First-principles data

transition-state theory on optB88-vdW//r²SCAN+rVV10 predicts that tricarbonyl(trimethylenemethane)ruthenium adsorbed on a full inhibitor layer of methanesulfonic acid (bound by MeSO3H + OH* → CH3SO3* + H2O; 0.7 per nm²) on methylated amorphous SiO2 (a model of SiOCH), with 2.8 Si-CH3 and 1.4 OH per nm² (1.45 nm² cell) (remark: not checked against measurements; one patch of a glass that a learned potential made; the slab may have a lower form; with estimated vibrations) has a log10 of the rate constant of molecular desorption in s⁻¹ (150 °C) of 11.2 and a log10 of the rate constant of molecular desorption in s⁻¹ (250 °C) of 12.4. transition-state theory on r²SCAN+rVV10 gives methoxo(methyl)bis(methylcyclopentadienyl)hafnium adsorbed on a full inhibitor layer of butylphosphonic acid (bound by BuPO3H2 → PC4H10O3* + ½ H2; 5.4 per nm²) on W(110) (clean surface) (A = 1.48 nm² per cell) (remark: not checked against measurements; with estimated vibrations) a log10 of the rate constant of molecular desorption in s⁻¹ (150 °C) of 12.6. transition-state theory on optB88-vdW//r²SCAN+rVV10 gives tricarbonyl(1,3-cyclohexadiene)ruthenium adsorbed on Si(100)-2×1:H, with a single H on every dimer atom (A = 1.18 nm² per cell) (remark: not checked against measurements) a log10 of the rate constant of molecular desorption in s⁻¹ (150 °C) of 11.2 and a log10 of the rate constant of molecular desorption in s⁻¹ (250 °C) of 12.5. transition-state theory on optB88-vdW//r²SCAN+rVV10 gives tricarbonyl(trimethylenemethane)ruthenium adsorbed on a full inhibitor layer of pivalic acid (bound by tBuCOOH → C5H9O2* + ½ H2; 3.4 per nm²) on Cu(111) (clean surface) (A = 1.48 nm² per cell) (remark: not checked against measurements; with estimated vibrations) a log10 of the rate constant of molecular desorption in s⁻¹ (150 °C) of 11.7 and a log10 of the rate constant of molecular desorption in s⁻¹ (250 °C) of 12.9. transition-state theory on rev-vdW-DF2//r²SCAN+rVV10 predicts that bis(2,4-dimethylpentadienyl)ruthenium adsorbed on a full inhibitor layer of acetic acid (bound by AcOH + NH2* → C2H3O2* + NH3; 4.3 per nm²), less one molecule per cell, on amorphous Si3N4 with 4.3 NH2 and 4.3 NH per nm² (1.16 nm² cell) (remark: not checked against measurements; one patch of a glass that a learned potential made; the slab has a lower form; with estimated vibrations) has a log10 of the rate constant of molecular desorption in s⁻¹ (150 °C) of 11.8. transition-state theory on rev-vdW-DF2//r²SCAN+rVV10 predicts that H2 adsorbed on a full inhibitor layer of 3-hexyne (bound by hexyne + H* → C6H11*; 2.8 per nm²) on Cu2O(100) with 5.6 bridging OH per 100 Å² (model for the native oxide on copper) (A = 1.43 nm² per cell) (remark: r2SCAN+rVV10 missed its lab check on layers' densities and losses) has a log10 of the rate constant of molecular desorption in s⁻¹ (450 °C) of 13.2. transition-state theory on optB88-vdW//r²SCAN+rVV10 predicts that tricarbonyl(trimethylenemethane)ruthenium adsorbed on a full inhibitor layer of ethanethiol (bound by EtSH → C2H5S* + ½ H2; 6.3 per nm²), less one molecule per cell, on Ru(0001) (clean surface) (A = 1.57 nm² per cell) (remark: not checked against measurements; with estimated vibrations) has a log10 of the rate constant of molecular desorption in s⁻¹ (150 °C) of 12.5. transition-state theory on ωB97M-V//r²SCAN+rVV10 gives PCl3 adsorbed on Si0.5Ge0.5(100)-(2×1):H (1 H per dimer atom) (A = 1.22 nm² per cell) (remark: not checked against measurements; one random arrangement of the alloy) a log10 of the rate constant of molecular desorption in s⁻¹ (150 °C) of 12.3 and a log10 of the rate constant of molecular desorption in s⁻¹ (250 °C) of 13.0. transition-state theory on ωB97M-V//r²SCAN+rVV10 gives tetrakis(dimethylamido)hafnium adsorbed on a full inhibitor layer of 1,2,4-triazole (bound by triazole + OH* → C2H2N3* + H2O; 4.2 per nm²), less one molecule per cell, on a-HfO2 with a surface OH coverage of 6.7 per nm² (A = 1.19 nm² per cell) (remark: not checked against measurements; one patch of a glass that a learned potential made; with estimated vibrations) a log10 of the rate constant of molecular desorption in s⁻¹ (150 °C) of 11.1. transition-state theory on ωB97M-V//r²SCAN+rVV10 gives Mo(CO)6 adsorbed on a full inhibitor layer of hexanethiol (bound by HexSH + OH* → C6H13S* + H2O; 4.5 per nm²) on a-Al2O3 with a surface OH coverage of 7.2 per nm² (A = 1.11 nm² per cell) (remark: not checked against measurements; one patch of a glass that a learned potential made; the slab has a lower form; with estimated vibrations) a log10 of the rate constant of molecular desorption in s⁻¹ (150 °C) of 12.1 and a log10 of the rate constant of molecular desorption in s⁻¹ (250 °C) of 13.0. transition-state theory on ωB97M-V//r²SCAN+rVV10 predicts that HfCl4 adsorbed on a full inhibitor layer of trimethoxy(propyl)silane (bound by Si(nPr)(OMe)3 + H* → SiC5H13O2* + CH4O; 2.3 per nm²) on hydroxylated ZrO2(-111) in the monoclinic phase, with 4.5 bridging OH/nm² (A = 1.33 nm² per cell) (remark: not checked against measurements; with estimated vibrations) has a log10 of the rate constant of molecular desorption in s⁻¹ (150 °C) of 12.5. transition-state theory on optB88-vdW//r²SCAN+rVV10 predicts that Mo(CO)6 adsorbed on a full inhibitor layer of 2,2,6,6-tetramethyl-3,5-heptanedione (enol) (bound by Hthd → C11H19O2* + ½ H2; 1.3 per nm²) on Mo(110) (clean surface) (A = 1.54 nm² per cell) (remark: not checked against measurements; it binds more strongly between the inhibitors; with estimated vibrations) has a log10 of the rate constant of molecular desorption in s⁻¹ (150 °C) of 11.7. transition-state theory on optB88-vdW//r²SCAN+rVV10 predicts that MoO2Cl2 adsorbed on a full inhibitor layer of benzotriazole (bound by benzotriazole → C6H4N3* + ½ H2; 5.0 per nm²) on bare TiN(100) slab (A = 1.78 nm² per cell) (remark: not checked against measurements; its electronic state is in doubt; with estimated vibrations) has a log10 of the rate constant of molecular desorption in s⁻¹ (250 °C) of 12.4.